dissociative electron capture by gaseous NO2 to give NO⁻ and atomic oxygen by B2GP-PLYP-D3(BJ)//ωB97X-D3(BJ) (remark: not checked against measurements) => thermochemical reaction threshold ΔE(0 K) 3.05 eV
gas-phase dissociative ionization e⁻ + Nb(NMe2)3 → Nb(NMe2)2 + NMe2⁺ + 2 e⁻ by B2GP-PLYP-D3(BJ)//ωB97X-D3(BJ) (remark: not checked against measurements; a ground state's spin is unsure; the ion is taken intact, though it has a lower isomer) => thermochemical reaction threshold ΔE(0 K) 12.29 eV
the gas-phase dissociative ionization e⁻ + TiCl2Br2 → TiCl2Br⁺ + Br + 2 e⁻ by PBE0-D3(BJ)//ωB97X-D3(BJ) (remark: not checked against measurements) => thermochemical reaction threshold ΔE(0 K) 12.02 eV
gas-phase ion-pair formation e⁻ + Zn(CH2Ph)Cl → ZnCl⁻ + CH2Ph⁺ + e⁻ by ωB97M-V//ωB97X-D3(BJ) (remark: not checked against measurements) => thermochemical reaction threshold ΔE(0 K) 7.65 eV